Compound	Symmetry	Theory	Onset of direct absorption at 1 per μm [eV]	Calculated onset above band gap [eV]	Onset of direct absorption at 10 per μm [eV]	Direct absorption at 589 nm [per μm]	Efficiency of an ideal solar cell 0.5 μm thick by direct absorption [%]
CaMn₃Br₈	R-3m	r2SCAN+U+rVV10 shifted to the HSE06 gap	5.15	0.75	5.61	0.00	0.0